Simulation summary

crystal, space group, case, functional, remark, surface energy relative to the bulk and H2 molecules [J/m²]
monoclinic Sn3GeSi2 (010), Cm, H-capped slab of thickness 8.5 Å, rMS-RPBEl, doubtful: it includes the strain energy of another functional's geometry, 0.241
monoclinic Ge3Si (001), P21/m, H-capped slab of thickness 13.0 Å, GGA-PBEsol, -, 0.300
Sn2GeSi, P-3m1, "(10-10) surface, 14.6 Å film, hydrogen-capped", r2SCAN+SOC, doubtful: it includes the strain energy of another functional's geometry, 0.041
diamond cubic silicon (311), Fd-3m, H-capped slab of thickness 16.4 Å, LAK, doubtful: it includes the strain energy of another functional's geometry, 0.266
orthorhombic SnSiGe2 (010), Pmc21, H-capped slab of thickness 14.2 Å, optB86b-vdW, doubtful: it includes the strain energy of another functional's geometry, 0.580
SnGe2, Imma, "(110) surface, 9.9 Å film, hydrogen-capped", r2SCAN+rVV10, doubtful: it includes the strain energy of another functional's geometry, 0.468
tetragonal Si3Ge2Sn (100), I-4m2, H-capped slab of thickness 8.0 Å, DFT-LDA, doubtful: it includes the strain energy of another functional's geometry, 0.189
monoclinic Ge2Si5 (100), C2/m, H-capped slab of thickness 15.7 Å, GGA-PBEsol, -, 0.382
tetragonal SnGe4 (101), I41/a, H-capped slab of thickness 9.9 Å, HSE06 hybrid DFT, doubtful: it includes the strain energy of another functional's geometry, 0.386
hexagonal SnGe (10-10), P63mc, H-capped slab of thickness 11.2 Å, r2SCAN meta-GGA, -, 0.379
tetragonal Ge3Si2C (100), I-4m2, H-capped slab of thickness 5.5 Å, vdW-DF3-opt2, doubtful: it includes the strain energy of another functional's geometry, -0.022
orthorhombic SnGe3 (001), Cmcm, H-capped slab of thickness 8.3 Å, MACE-MPA-0 (machine-learned potential), -, 0.339
GeSi5, R32, "(10-11) surface, 11.1 Å film, hydrogen-capped", SevenNet-l3i5 (machine-learned potential), -, 0.333
Sn2GeSi2, C2/m, "(110) surface, 8.2 Å film, hydrogen-capped", r2SCAN meta-GGA, -, 0.322